First-principles data

DFT (r2SCAN) run on Nd4Ni3Ga [Pmm2] finished: cell volume per atom = 22.9 Å³ per atom